[r2SCAN] Se4 V5 (I4/m), +2.25% biaxial strain in the (001) plane, other dimensions held (remark: doubtful: the average over energy may be far from the value at the Fermi level itself, and can even change the other way): density of states within about 0.2 eV of the Fermi level = 0.721 states/eV per atom
[r2SCAN] C1 Hf1 Nb1 S1 (P-3m1): volume = 14.3 Å³ per atom
[r2SCAN] Mg2Si (Fm-3m): lowest optical phonon at the zone centre (negative if imaginary) = 266.5 cm⁻¹
[SCAN] Cs2 Sb2 Se3 Te1 (P1) (remark: doubtful): hole mass (harmonic mean over directions) = 2.859 m_e
[r²SCAN+D3(BJ)] C26H12Se8 (P-1): bulk modulus = 12 GPa
[HSE06] KAuC2N2 (R-3m): calculated smallest direct gap = 4.856 eV, hole mass (harmonic mean over directions) = 2.870 m_e
[r²SCAN+D3(BJ)] Sb1 Sc1 Se1 Te2 (R3m): formation energy = -0.91 eV per atom
[PET-OMAD-S (machine-learned potential)] Li2SiS2Se (Imm2): volume = 20.1 Å³ per atom
[r2SCAN] Nb2TiTa5 (Imm2): density of states within about 0.2 eV of the Fermi level = 1.321 states/eV per atom
[r2SCAN] As1 Bi2 Ru6 Sb1 Ti4 (Cm), -3% biaxial strain in the (001) plane, other dimensions held: energy relative to the unstrained cell = 45.52 meV/atom, mean in-plane stress, positive in tension = -14.98 GPa
[PET-OMAD-S (machine-learned potential)] Sc2HfN3 (P-3m1): lowest optical phonon at the zone centre (negative if imaginary) = 142.3 cm⁻¹
[r2SCAN] SrLaAu4Sn4 (P4mm): volume = 24.9 Å³ per atom
[SevenNet-l3i5 (machine-learned potential)] Ba1 Ca2 Se8 Sr1 (P422): formation energy = -1.33 eV per atom
[PBEsol+DMFT] Mn5 Sc4 Y1 (P4/mmm): largest lasting moment of a d shell in the paramagnet = 2.865 μB, largest instantaneous moment of a d shell = 3.174 μB
[HSE06] Al2 Ga4 In1 N7 (R3m): calculated smallest direct gap = 2.147 eV
[MACE-MPA-0 (machine-learned potential)] Pb5 S1 Se2 Te2 (R-3m), R-3m order with 43% unlike pairs: volume = 31.6 Å³ per atom